tetragonal potassium molybdenum oxide (KMo₂O₆) (space group P4/mmm) by r2SCAN => total magnetic moment per atom 0.00 μB/atom